Computed values

When GaK2Li3O4 (No. 72) is calculated with DFT (r2SCAN), the density is 3.06 g/cm³ and the cohesive energy is 4.00 eV/atom.
We ran r2SCAN+rVV10 on BaMnPbS4 (No. 43) and found that its density is 4.55 g/cm³, its energy above competing phases is 161 meV/atom and its cohesive energy is 4.13 eV/atom.
We ran DFT (r2SCAN) on CaN2Zr (No. 141) and found that its density is 5.03 g/cm³, its energy above competing phases is 91 meV/atom and its cohesive energy is 6.01 eV/atom.
When AgAlGeSe4 (No. 82) is calculated with DFT (r2SCAN), the density is 4.88 g/cm³, the energy above competing phases is -1 meV/atom and the cohesive energy is 3.48 eV/atom.
When N2Y3 (No. 166) is calculated with DFT (r2SCAN), the density is 5.29 g/cm³, the energy above competing phases is 31 meV/atom, the cohesive energy is 5.92 eV/atom and the states at Fermi level is 0.40 per eV per atom.
We ran DFT (r2SCAN) on brownmillerite In2O5Sr2 (No. 46) and found that its density is 5.73 g/cm³, its energy above competing phases is 46 meV/atom and its cohesive energy is 4.87 eV/atom.
When chalcopyrite lithium indium telluride (No. 122) is calculated with r2SCAN+rVV10, the density is 4.79 g/cm³, the energy above competing phases is -31 meV/atom and the cohesive energy is 3.07 eV/atom. In experiments on LiInTe2 (I-42d), the density is 4.87 g/cm³ (tetragonal).
We ran DFT (r2SCAN) on Ag2F4Ni (No. 55) and found that its density is 6.48 g/cm³, its energy above competing phases is 1 meV/atom and its cohesive energy is 3.63 eV/atom.